Simulation summary

underdense amorphous InGaZnO4 of density 5.53 g/cm³, O atom (bonded to 1 In, 1 Ga and 1 Zn; 3.56 Å from the defect) at an O vacancy holding one H (charge +1; as H on metal; the missing O was bonded to 1 Ga and 2 Zn; nearest metals Ga at 1.7 Å, Zn at 2.0 Å, Ga at 3.0 Å, Zn at 3.1 Å and Ga at 3.7 Å); LAK on r2SCAN geometries (remark: such values missed their lab check; a learned potential made the glass); ¹⁷O quadrupolar coupling constant C_Q 3.56 MHz